Calculated properties

Sr-doped polar orthorhombic Hf0.5Zr0.5O2 (Pca2₁) with Sr on 3.12% of cation sites and charge-compensating vacancies on 1.56% of O sites, (001) film, 0% biaxial strain, Zr16Hf15SrO63 SQS cell, single domain, axis 1 = long axis, axis 3 ∥ P (fluorite reference) / DFT-r2SCAN (remark: not checked against measurements) / piezoelectric stress constant e33 -1.32 C/m2 / piezoelectric stress constant e31 -1.70 C/m2 / piezoelectric stress constant e32 -1.71 C/m2 / piezoelectric stress constant e15 -0.30 C/m2 / piezoelectric stress constant e24 0.60 C/m2